Task: estimate the r²SCAN result for TaNbAsP [Pc] (+1% (010) biaxial strain).
Answer: lowest optical phonon frequency at Γ (imaginary shown as negative) 117.3 cm^-1

Task: estimate the LDA result for YNi₄Sn [Cmmm].
Answer: D(E) averaged from about 0.2 eV below to about 0.2 eV above EF 0.740 states/eV per atom

Task: estimate the LDA result for Mg₂CdHgZn₂Te₆ [P2] (remark: doubtful: the cell isn't fully relaxed).
Answer: ΔEf -0.39 eV/atom

Task: estimate the r²SCAN result for Co₂GeS₄ [I-42m].
Answer: maximum local spin moment 2.243 Bohr magnetons

Q: What does DD-r²SCANH give for Sr₂MgPbS₄ [P2/m]?
A: The computed Eg is 3.40 eV.

Task: estimate the HSE result for NaLaTe₂ [P-3m1].
Answer: computed min. direct gap 2.582 eV

Q: What does mBEEF give for Pb2MgS3 [P-3m1]?
A: The ΔEf is -0.84 eV/atom.

Task: estimate the PET-OMat-S (machine-learned potential) result for Ba₄Sn₂SeS₇ [P1].
Answer: isotropic shear modulus μ (Hill approximation) 12.31 GPa, E_VRH 31.51 GPa, Poisson's ratio (Voigt–Reuss–Hill average) 0.280, isotropic aggregate VP 3.148 km s⁻¹, S-wave velocity of the polycrystalline material 1.741 km s⁻¹ and ΘD (elastic) 182.2 K

Q: What does r²SCAN give for Pt₇Ni₂ [P-31m] ((11-20) plane strained biaxially by +2.4%, remaining dimensions unchanged)?
A: The lowest optical phonon frequency at Γ (imaginary shown as negative) is 53.08 cm^-1.

Task: estimate the LDA (VWN) result for AgCdIrH₆ [F-43m] (at the lattice parameters of NaCdIrH₆).
Answer: computed Eg 2.21 eV

Task: estimate the GGA-PBEsol result for KLiTe [P4/nmm].
Answer: electron effective mass m* 0.24 m_0

Q: What does GGA-PBEsol give for Mg₃ZnSi₂O₈ [Cm] (uniaxial strain ∥ [001]: +2%)?
A: The strain energy Es is 3.055 meV/atom and the uniaxial normal stress (compression negative) is 5.499 GPa.

Q: What does r²SCAN give for AlB2-type ZrB₂ [P6/mmm] (+1% (10-10) biaxial strain)?
A: The computed Eg is 0.00 eV.

Q: What does LDA+SOC give for ScCuAl₂ [P4/mmm]?
A: The D(E) averaged from about 0.2 eV below to about 0.2 eV above EF is 0.539 states/eV per atom.

Task: estimate the r²SCAN result for Zr₂Sn [P6₃/mmc].
Answer: computed Eg 0.00 eV

Task: estimate the SCAN result for Sc₂RhZn [P4/mmm] (remark: doubtful).
Answer: avg. Fermi velocity vF 3.976 10⁵ m/s